We ran rev-vdW-DF2 on the band of the Si-Si stretch of SiH3 bonded to Si (mixed with the Ge-Si stretch of SiH2 bonded to Ge and Si; one mode per cell) at the reacting site after the step Si2H6(g) → Si2H5* + H* (at two bonded surface atoms (bare Ge and bare Ge)) on otherwise hydrogen-covered germanium (110) face (slab model with a cell area of 1.4 nm²) (remark: the product may have lower forms) and found that its mean internuclear distance r of the bonds taking part in the stretch is 2.351 Å. When the wet-etch step in which aqueous H₂O₂ breaks the W-O bond of the WO₃ cluster model WO₂(OH)-OWO₂OH while keeping its own O-O bond (with 3 extra explicit water molecules and 1 M etchant, route where the new group first attaches to the metal) is calculated with ωB97M-V/SMD//B3LYP-D4 (remark: this method missed its lab check; includes the metal's uptake of water; the metal may hold too few waters; forms with a further bridge, which can be much lower, were left out), the relative Gibbs energy of the post-reaction complex (25 °C, separated reactants as zero) is 2.2 kJ/mol. When an ordered monolayer of the phosphonic acid C11H26NO3P (R-PO(OH)2 → RPO3H* + H*, R = 11-aminoundecyl, H* on a surface anion) on bare monoclinic HfO2(-111) is calculated with optB88-vdW on rev-vdW-DF2 geometries (remark: not checked against measurements; a small difference, which magnifies errors; at one density or more, a proton has passed between the heads, so the equation gives their average form; at one density or more, protons moved, so the layer isn't quite the equation's product), the incremental reaction energy per added molecule (2.29 → 4.58 nm⁻², negative if exothermic) is -3.3 eV. We ran transition-state theory on r2SCAN+rVV10 on the reaction PH3(g) → PH2* + H* (dissociative adsorption; PH2 goes to the Ga atom and H to the As atom) at two bonded surface atoms (bare Ga and bare As) on clean Al0.5Ga0.5As(110) (1.36 nm² cell) (remark: this method missed its lab check on barriers; one random arrangement of the alloy) and found that its log10 of the gas-surface reaction rate in s⁻¹ per free site at a reactant gas pressure of 1 Torr and 400 °C is -1.8, its log10 of the gas-surface reaction rate in s⁻¹ per free site at a reactant gas pressure of 1 Torr and 550 °C is -1.0, its log10 of the gas-surface reaction rate in s⁻¹ per free site at a reactant gas pressure of 1 Torr and 700 °C is -0.4, its log10 k_ads→TS (k in s⁻¹) at 400 °C is 2.7, its log10 k_ads→TS (k in s⁻¹) at 550 °C is 4.4 and its log10 k_ads→TS (k in s⁻¹) at 700 °C is 5.7. When tetragonal Hf₀.₅Zr₀.₅O₂ in P42/nmc with non-compensating O vacancies at 3.12% of the O sites (cell and ions relaxed to zero stress, single Hf₁₆Zr₁₆O₆₂ SQS cell) is calculated with DFT (PBEsol) (remark: not checked against measurements), the pseudocubic short-axis length is 5.052 Å, the intermediate pseudocubic lattice constant is 5.052 Å and the longest edge of the pseudocubic cell is 5.161 Å. When Ta_{Nb} in ferroelectric lithium metaniobate is calculated with hybrid DFT (HSE06) (remark: a further charge may be stable), the q_min (lowest stable charge state) is 0.00 e. When the gas-phase dissociative electron attachment e⁻ + FSO3H → SO2(OH) + F⁻ (parent molecule: fluorosulfonic acid) is calculated with PBE0-D3(BJ)//ωB97X-D3(BJ) (remark: not checked against measurements), the thermochemical threshold at 0 K is 1.19 eV. When As_{O} in cuprite red copper oxide is calculated with r2SCAN with HSE06 band edges (remark: spin-orbit coupling matters here, and is left out; the carriers probably lie mostly on the host's atoms; this method missed its lab check), the ε(0/1−) − E_v is 1.29 eV and the E_c − ε(0/1−) is 0.75 eV. We ran harmonic transition-state theory on rev-vdW-DF2 on MoO₂(NH₂)Cl* → MoO₂(NH)Cl* + H* on the Mo/N-terminated β-Mo₂N(001) surface (remark: this method missed its lab check on barriers; the program warned about an electronic state) and found that its log10 of the reverse rate coefficient in s⁻¹ per surface site at 300 °C, for unit coverages of the reacting species is 3.2. We ran HSE06 on r2SCAN geometries on an O atom (bonded to 3 In and 1 Zn; 2.73 Å from the defect) at interstitial H (charge -1; as H on metal; nearest metals Zn at 1.7 Å, In at 1.9 Å, Zn at 2.7 Å, Ga at 2.9 Å and Zn at 3.4 Å) in amorphous In-Ga-Zn oxide (In:Ga:Zn = 1:1:2) (remark: such values missed their lab check; a learned potential made the glass; usually not the lowest form at this charge; includes a lasting rearrangement of the glass) and found that its NQCC C_Q for ¹⁷O is -1.38 MHz. When the RuO₂ adsorbate on Ru(0001) is calculated with RPBE//rev-vdW-DF2 (remark: the same calculation in rev-vdW-DF2 missed its lab check), the binding energy to the surface (negative if bound) is -3.54 eV and the energy of formation from Ru(s), H₂O(g) and H₂(g) is 1.74 eV. We ran DFT (r2SCAN) on zinc blende AlN with Zn on 16.7% of the cation sites and Si on 16.7% of the cation sites (stress-free, one quasi-random Al32Zn8Si8N48 cell) (remark: not checked against measurements) and found that its lattice parameter a is 4.367 Å.